DFT results

crystal & space group & functional & calculated least direct gap [eV] & calculated band gap with spin-orbit coupling [eV] & calculated least direct gap with spin-orbit coupling [eV] \\
\hline
HgAl2O4 & I-4, no. 82 & HSE06 & 3.68 & 2.98 & 3.63 \\